compound & space group & system & functional & surface energy [J/m2] \\
\hline
hexagonal Al₄SiC₄ & P6₃mc, hexagonal & (0001)-oriented surface & r²SCAN & 1.14 \\
orthorhombic Cr₃Mo & Cmcm, orthorhombic & (111)-oriented surface, no spin & DFT-LDA & 3.60 \\
orthorhombic Ga₄As₂O₉ & Pbam, orthorhombic & (010)-oriented surface & r²SCAN & 0.55 \\
hexagonal Sn₆Nb₆Y & P6/mmm, hexagonal & (0001)-oriented surface & r²SCAN & 1.35 \\
tetragonal Al₄FeMn₃ & P4/mmm, tetragonal & (103)-oriented surface & r²SCAN & 1.71 \\
La2Pd2Al & C2/c & (101) surface & r²SCAN & 0.99 \\
Ti2Ni-type PdMg₂ & - & (110)-oriented surface & r²SCAN & 1.09 \\
monoclinic NdCd₄O₁₀B₃ & Cm, monoclinic & (111)-oriented surface & r²SCAN & 0.91 \\
orthorhombic CdPt₂Sr₂ & Immm, orthorhombic & (101)-oriented surface & r2SCAN+rVV10 & 0.97 \\
Y6MoO12 & R-3 & (0001) surface & r²SCAN & 0.86 \\
Mg2IrCu3 & R-3m & (01-12) surface & r²SCAN & 1.56 \\
tetragonal ZnCo₂Si & P4/mmm, tetragonal & (001)-oriented surface, no spin & GGA-PBEsol & 2.21 \\